DFT results

- α-alane, (11-20)-oriented surface, 8.8 Å thick layer: DFT (r2SCAN) E_vac − E_VBM 6.87 eV
- LiI (lithium iodide) (Fm-3m), (110)-oriented surface, 12.8 Å thick layer: DFT (PBEsol) E_vac − E_VBM 5.79 eV [observed: LiI (Fm-3m): ionisation energy = 7.3 eV (photoemission threshold)]